Computed values

Crystal & System & Functional & Remark & Result \\
\hline
methylated amorphous SiO2 (a model of SiOCH), with 2.8 Si-CH3 and 1.4 OH per nm² & reaction C-H* + RuO4 → C-(RuO4·H)*, 1.45 nm² cell & HSE06-D3(BJ)//r²SCAN+rVV10 & r2SCAN+rVV10 missed its lab check on barriers; one patch of a glass that a learned potential made; the slab may have a lower form & saddle-point energy relative to the isolated reactants 0.60 eV \\
a-InGaZnO$_4$ with OH coverage of 6.9 nm⁻² & Si atom (bonded to 3 H and N, and to O of the surface) of intact adsorbed SiH3(NMe2), areal coverage of 0.86 per square nanometer & PBEsol ΔSCF on r²SCAN+rVV10 geometries & not checked against measurements; one small patch, and a learned potential made the glass; the surface is metastable, as it has a lower form; partly dissociated, with a bond stretched by over 18% & core-level Si 2p3/2 binding-energy shift (relative to Si bonded to 3 H and N in gaseous SiH3(NMe2)) -1.02 eV \\
the reaction RuCl4* + AlH2* → AlH2Cl* + RuCl3* on Ru(0001) & - & rev-vdW-DF2 & this method missed its lab check; further bonds break past the saddle & energy barrier measured from the isolated adsorbed reactants 0.39 eV \\
Si & Zn$_{Si}$-V$_{Si}$, charge -1, spin 1/2, about Cs symmetry, nucleus: Si with 3 Si at 2.36 to 2.39 Å and 1 Zn at 2.78 Å, with the most spin & HSE06 & - & spin density integrated over the atom's Voronoi cell 0.206 electrons; s-orbital spin population in the atom's PAW sphere 0.030 electrons; net p-electron spin within the atom's projector augmented-wave sphere 0.072 electrons; d-orbital spin population in the atom's PAW sphere -0.001 electrons \\
a free-standing (011) film of 8 cation layers cut from polar orthorhombic (Pca21) HfO2 & polar axis c, at -3% biaxial strain, bare & PBEsol on r²SCAN+rVV10 geometries & not checked against measurements; it may have no barrier to the lower form; only metastable & electron potential energy in vacuum outside the positive polar surface minus that outside the negative one -1.26 eV \\
a single Cu adatom at a B step (with a triangular microfacet) of Ir(111) & - & RPBE & the same calculation in r2SCAN+rVV10 missed its lab check on metal adatoms & energy change on adsorbing a free atom at the step's foot (negative if bound) -3.264 eV \\
β-Si$_3$N$_4$ & Ta$_{i}$ center, charge +3, spin 1, about S6 symmetry, nucleus: Si with 4 N at 1.71 to 1.80 Å, 3.48 Å from the atom with the most spin, mean of 6 alike & r²SCAN on HSE06 geometries & - & spin density integrated over the atom's Voronoi cell 0.005 electrons \\
anatase TiO$_2$:Te (4 Te_Ti per 8 f.u.) & one special quasirandom structure, stress-free, space group P1, axes of the ideal anatase cell ordered a ≤ b & LDA & the same calculation in PBEsol on the r2SCAN+rVV10 structure missed its lab check; the anatase cell is partly reconstructed; functionals give different forms of the anatase cell & ε$_∞$ along a 6.27; high-frequency dielectric constant along b 5.91; clamped-ion dielectric constant in the c direction 6.16 \\